Simulation summary

W2Cu (space group No. 164) by r²SCAN → volume per atom 15 Å^3/atom